1. MgV₃O₆ (P1, triclinic): r²SCAN+U spin splitting between the valence band edges 2.47 eV, onset of opposite-spin states above the bottom of the conduction band 1.07 eV
2. KCeTiO4 (P4/nmm): r²SCAN+U spin splitting between the valence band edges 2.86 eV, onset of opposite-spin states above the bottom of the conduction band 0.02 eV
3. KSnVCl₆ (P312, trigonal): r²SCAN+U+rVV10 spin splitting between the valence band edges 0.51 eV, onset of opposite-spin states above the bottom of the conduction band 1.49 eV
4. NaEuP3O9 (P-1): DFT-r2SCAN spin splitting between the valence band edges 5.50 eV, onset of opposite-spin states above the bottom of the conduction band 0.12 eV
5. Li₆ReO₆ (P-1, triclinic): DFT-r2SCAN spin splitting between the valence band edges 2.43 eV, onset of opposite-spin states above the bottom of the conduction band 0.35 eV
6. PbSnVCl₆ (P-31c, trigonal): r²SCAN+U+rVV10 spin splitting between the valence band edges 0.95 eV, onset of opposite-spin states above the bottom of the conduction band 0.05 eV
7. Rb₆VCl₈ (Fm-3m, cubic): r²SCAN+U+rVV10 spin splitting between the valence band edges 2.40 eV, onset of opposite-spin states above the bottom of the conduction band 0.09 eV
8. Rb₃Ac₃NpS₈ (R-3m, rhombohedral): r²SCAN+rVV10 spin splitting between the valence band edges 0.76 eV, onset of opposite-spin states above the bottom of the conduction band 0.72 eV
9. Rb4La3PuSe8 (R-3m): r²SCAN+rVV10 spin splitting between the valence band edges 1.02 eV, onset of opposite-spin states above the bottom of the conduction band 0.68 eV
10. CoFeAlO₄ (P4₁22, tetragonal): r²SCAN+U spin splitting between the valence band edges 0.65 eV, onset of opposite-spin states above the bottom of the conduction band 1.69 eV
11. K₃Np₂PuTe₆ (C2/m, monoclinic): r²SCAN+rVV10 spin splitting between the valence band edges 0.85 eV, onset of opposite-spin states above the bottom of the conduction band 0.87 eV
12. K3La2CeSe6 (C2/m): r²SCAN+rVV10 spin splitting between the valence band edges 1.53 eV, onset of opposite-spin states above the bottom of the conduction band 0.05 eV
13. YBi2MnO6 (P1): r²SCAN+U spin splitting between the valence band edges 0.50 eV, onset of opposite-spin states above the bottom of the conduction band 0.88 eV
14. Rb4Fe3F12 (C2/m): r²SCAN+U spin splitting between the valence band edges 2.06 eV, onset of opposite-spin states above the bottom of the conduction band 1.79 eV
15. CaNi₂O₄ (I4₁/amd, tetragonal): r²SCAN+U spin splitting between the valence band edges 0.70 eV, onset of opposite-spin states above the bottom of the conduction band 1.55 eV
16. RbK₂TiBr₆ (P1, triclinic): r²SCAN+U+rVV10 spin splitting between the valence band edges 1.11 eV, onset of opposite-spin states above the bottom of the conduction band 0.67 eV